Computed values

We ran RPBE on r2SCAN geometries on palladium diffusing by the vacancy mechanism in NbSi2 (niobium disilicide) (space group No. 180) (on the Si sublattice, in a pair with one Si vacancy) (remark: not checked against measurements; activation energies built on it missed their lab check) and found that its energy barrier for migration parallel to [001] is 0.90 eV, its upper bound on the barrier to 3D long-range migration, E_m is 1.20 eV and its peak energy of the highest impurity–vacancy exchange step, measured from the most strongly bound impurity–vacancy pair is 0.90 eV.
We ran PBEsol on r2SCAN geometries on niobium diffusing by the vacancy mechanism in TiSi (titanium monosilicide) (space group No. 62) (Ti-site substitution plus Ti vacancy, b < c < a cell convention) (remark: not checked against measurements; activation energies built on it missed their lab check) and found that its energy barrier for migration parallel to [010] is 3.88 eV, its upper bound on the barrier to 3D long-range migration, E_m is 4.38 eV and its peak energy of the highest impurity–vacancy exchange step, measured from the most strongly bound impurity–vacancy pair is 3.88 eV.
We ran optB86b-vdW on r2SCAN geometries on zirconium diffusing by the vacancy mechanism in Ti2N (dititanium nitride) (space group No. 136) (on the Ti sublattice, in a pair with one Ti vacancy) (remark: not checked against measurements; activation energies built on it missed their lab check) and found that its energy barrier for migration parallel to [001] is 2.30 eV, its upper bound on the barrier to 3D long-range migration, E_m is 2.33 eV and its peak energy of the highest impurity–vacancy exchange step, measured from the most strongly bound impurity–vacancy pair is 1.95 eV.
When copper diffusing interstitially in IrSi (iridium monosilicide) (space group No. 62) (lattice constants ordered as b < a < c) is calculated with RPBE on r2SCAN geometries (remark: not checked against measurements), the energy barrier for migration parallel to [010] is 0.98 eV, the E_m in the (100) plane is 1.39 eV, the migration energy for three-dimensional diffusion is 1.43 eV and the dissolution energy of Cu at the rate-limiting saddle point (reference: bulk copper) is 2.59 eV.
When magnesium diffusing interstitially in Ti2AlC (space group No. 194) is calculated with optB86b-vdW on r2SCAN geometries (remark: not checked against measurements), the E_m in the (001) plane is 0.19 eV, the upper bound on the barrier to 3D long-range migration, E_m is 7.19 eV and the dissolution energy of Mg at the rate-limiting saddle point (reference: bulk magnesium) is 2.07 eV.
We ran optB86b-vdW on r2SCAN geometries on cobalt diffusing by the vacancy mechanism in HfC (hafnium(IV) carbide) (space group No. 225) (on the Hf sublattice, in a pair with one Hf vacancy) (remark: not checked against measurements; a lower path may be missing; activation energies built on it missed their lab check) and found that its migration energy for three-dimensional diffusion is 4.11 eV and its peak energy of the highest impurity–vacancy exchange step, measured from the most strongly bound impurity–vacancy pair is 3.05 eV.
When diffusion of the interstitial O in bulk RhAl is calculated with r²SCAN (remark: this method missed its lab check), the diffusion barrier is 0.45 eV.
When diffusion of the pair of substitutional W and a vacancy on Al sites in bulk L12 Al3Sc is calculated with GGA-PBEsol (remark: not checked against measurements), the diffusion barrier is 2.22 eV.
We ran RPBE on diffusion of the pair of substitutional Al and a vacancy on Si sites along the (114)[1-10] symmetric tilt grain boundary in C11b MoSi2 (remark: not checked against measurements) and found that its migration activation energy E_a,m parallel to [1-10] is 2.03 eV, its migration activation energy E_a,m parallel to [22-1] is 3.22 eV, its migration barrier along the easiest direction, referenced to bulk is 1.48 eV and its migration barrier in the easiest direction minus the bulk's, plus the segregation energy is -0.82 eV.
When diffusion of the pair of substitutional Cl and a vacancy on Ru sites in bulk RuAl is calculated with r²SCAN (remark: this method missed its lab check), the diffusion barrier is 2.29 eV.
We ran RPBE on diffusion of the pair of substitutional S and a vacancy on Si sites along the (112)[1-10] symmetric tilt grain boundary in C11b WSi2 (remark: not checked against measurements) and found that its migration activation energy E_a,m parallel to [1-10] is 2.15 eV, its migration activation energy E_a,m parallel to [11-1] is 3.00 eV, its migration barrier along the easiest direction, referenced to bulk is 0.99 eV and its migration barrier in the easiest direction minus the bulk's, plus the segregation energy is -1.13 eV.
When Sb migration by the vacancy mechanism in Ni2Al3 (space group P-3m1) (on Al's site, paired with a vacancy of Al) is calculated with RPBE on r2SCAN geometries (remark: not checked against measurements; an upper bound; activation energies built on it missed their lab check), the E_m in the (001) plane is 1.27 eV, the upper bound on the barrier to 3D long-range migration, E_m is 1.76 eV and the peak energy of the highest impurity–vacancy exchange step, measured from the most strongly bound impurity–vacancy pair is 1.01 eV.